r2SCAN on HSE06 geometries gives a defect pair of antisite arsenic on the gallium sublattice and tin on the gallium site (As_Ga–Sn_Ga) in AsGa (charge 0, spin 1/2, about Cs symmetry, nucleus: As with 4 Ga at 2.44 to 2.45 Å, 5.56 Å from the atom with the most spin) a quadrupole coupling eQVzz/h of ⁷⁵As of -13.3 MHz and a net spin on the atom (in its Voronoi cell) of 0.014 electrons.